| Formula | Space group | System | Method | Remark | Result |
|---|---|---|---|---|---|
| Ta2NbW3 | Cmmm | neutral W-on-Ta antisite (site 2 of 3), 36-atom cell | r²SCAN+SOC | - | density of electronic states g(E) within roughly 0.4 eV on either side of the Fermi level 0.682 states/eV per atom |
| Ca3NbVO8 | Cm | - | DFT-r2SCAN | - | formation energy -3.12 eV atom⁻¹ |
| alpha-NiMoO4 | C2/m | H substituting for O (site 5 of 5), 1 in 16 | r²SCAN+rVV10 | - | substitutional energy 3.80 eV |
| La2IrPd | Fm-3m | point defect Fe_Ir, 1 in 8 | r²SCAN+rVV10 | doubtful: the run may have ended in a false, metastable or unconverged electronic or spin state | density of electronic states g(E) within roughly 0.4 eV on either side of the Fermi level 0.636 states/eV per atom; near-EF spin polarization -15.44 %; net magnetic moment of the simulation cell (spin only) 1.174 μ_B; maximum spin magnetic moment on a single atom 2.488 μ_B |